Computed values

Formula & System & Method & Remark & net Bader charge of the iridium atom in the ground state [e] & Final-state Bader charge of Ir, including the core-hole charge [e] & CLS_max − CLS_min for Ir 4f7/2 over like atoms (initial state) [eV] \\
\hline
adsorbate-free Ir(111) & surface Ir atom (bonded to H and 9 Ir, and to Si of the adsorbate; 0.1 Å above the adsorbate-free surface's top heavy atom; one of 3 alike) beside reacted SiH3(NEt2) (split into C4H10NSi (on Ir) and 3 × H (on Ir)), adsorption density 0.98 nm⁻² & r²SCAN on r²SCAN+rVV10 geometries & other products may be lower & -0.47 & -0.56 & 0.18 \\